According to GGA-PBEsol, W3TiSi2C6 in P31m (remark: doubtful: the cell and its end members may not have kept one structure) has a mixing enthalpy with respect to P3m1 WSiC2 and P3m1 WTiC2 of 234.7 meV per atom.